Computed values

| crystal | symmetry | case | functional | remark | result |
|---|---|---|---|---|---|
| Zn$_3$NiPt (001) | C2/c, monoclinic | 8.6 Å thin film | HSE06 | doubtful: it includes the strain energy of another functional's geometry | specific surface energy 1.3 J/m^2 |
| AlTa$_4$C$_3$ | P6$_3$/mmc, hexagonal | La incorporated on the Ta sublattice (6-fold site), 12.5% La doping | HISS | - | N(E) within ~0.4 eV of E$_F$ 0.199 states/eV per atom |